Crystal, Space group, Case, Method, Remark, Result
B2 RuAl, Pm-3m, -, PBE, -, density of states within about 0.2 eV of the Fermi level 0.807 states/eV per atom; mean Fermi velocity 5.466 10⁵ m/s
PtNiSi, F-43m, -, PBE, -, density of states within about 0.2 eV of the Fermi level 0.633 states/eV per atom; mean Fermi velocity 6.451 10⁵ m/s
TiTaC2, Pmmn, +1.6% uniaxial deformation along [100], LDA, -, density of states within about 0.2 eV of the Fermi level 0.306 states/eV per atom
Ta2Mo3C5, P-6m2, -, vdW-DF-cx, -, density of states within about 0.2 eV of the Fermi level 0.416 states/eV per atom
TiNbAl2, Fm-3m, on the lattice of TiNbRu2, r2SCAN+rVV10, -, density of states within about 0.2 eV of the Fermi level 0.766 states/eV per atom; mean Fermi velocity 3.962 10⁵ m/s
TaAl, P4/mmm, -, r2SCAN, doubtful, density of states within about 0.2 eV of the Fermi level 0.345 states/eV per atom
PbGe, P63mc, -0.75% biaxial strain in the (11-20) plane, PBEsol, -, "density of states within about 0.2 eV of the Fermi level 0.169 states/eV per atom; mean Fermi velocity 4.816 10⁵ m/s; energy relative to the unstrained cell 0.886 meV/atom; mean in-plane stress, positive in tension -0.607 GPa"
AuZn2, I4/mmm, +2.25% uniaxial deformation along [110], LAK, -, density of states within about 0.2 eV of the Fermi level 0.245 states/eV per atom; mean Fermi velocity 12.72 10⁵ m/s
RuPdNi2Ge4, Pm, -0.75% biaxial strain in the (001) plane, PBEsol, -, "density of states within about 0.2 eV of the Fermi level 0.308 states/eV per atom; energy relative to the unstrained cell 1.248 meV/atom; mean in-plane stress, positive in tension -1.780 GPa"
PtPdNi2Si4, Pm, biaxially strained by +0.8% in the (001) plane, LDA, -, "density of states within about 0.2 eV of the Fermi level 0.249 states/eV per atom; energy relative to the unstrained cell 1.631 meV/atom; mean in-plane stress, positive in tension 2.330 GPa"
Ta3W2Ru5, P2/m, -, r2SCAN, -, density of states within about 0.2 eV of the Fermi level 0.571 states/eV per atom
TaMoS2Te2, P3m1, at 1 gigapascals, PBE+D3(BJ), -, density of states within about 0.2 eV of the Fermi level 0.628 states/eV per atom
Ru3Co5, Pmm2, -, revTPSS, -, density of states within about 0.2 eV of the Fermi level 1.453 states/eV per atom
HfZr3CN3, Amm2, -1.2% uniaxial deformation along [001], PBEsol, -, "density of states within about 0.2 eV of the Fermi level 0.262 states/eV per atom; energy relative to the unstrained cell 3.076 meV/atom; uniaxial stress, positive in tension -7.015 GPa"
WMoN2, Pmm2, -1% uniaxial strain along [100], LDA, "doubtful: the average over energy may be far from the value at the Fermi level itself, and can even change the other way", density of states within about 0.2 eV of the Fermi level 0.515 states/eV per atom
Ta, Fm-3m, -, r2SCAN, -, density of states within about 0.2 eV of the Fermi level 1.099 states/eV per atom; mean Fermi velocity 5.868 10⁵ m/s
NaAgAs, P63/mmc, -, SCAN, doubtful, density of states within about 0.2 eV of the Fermi level 0.402 states/eV per atom
Ba2Mn3As2O2, I-4m2, -, r2SCAN, -, density of states within about 0.2 eV of the Fermi level 0.252 states/eV per atom; largest spin moment on one atom 4.182 μB
Ag2CuAl, I-4m2, -, AM05, -, density of states within about 0.2 eV of the Fermi level 0.308 states/eV per atom; mean Fermi velocity 10.15 10⁵ m/s
WC-type tungsten mononitride, -, -, PBE, -, density of states within about 0.2 eV of the Fermi level 0.497 states/eV per atom; mean Fermi velocity 7.215 10⁵ m/s
PbOS, P4/nmm, -, PBE, -, density of states within about 0.2 eV of the Fermi level 0.734 states/eV per atom
Sr2TiNbO6, P4/mmm, -, PBE, -, density of states within about 0.2 eV of the Fermi level 0.205 states/eV per atom
tetragonal iron disilicide, -, +0.75% uniaxial deformation along [100], PBE, -, "density of states within about 0.2 eV of the Fermi level 0.388 states/eV per atom; mean Fermi velocity 2.285 10⁵ m/s; energy relative to the unstrained cell 0.623 meV/atom; uniaxial stress, positive in tension 2.177 GPa"
PdPt3, Pm-3m, +2.4% [110]/[001] shear strain, r2SCAN, -, density of states within about 0.2 eV of the Fermi level 1.718 states/eV per atom; energy relative to the unstrained cell 1.973 meV/atom; shear stress 1.746 GPa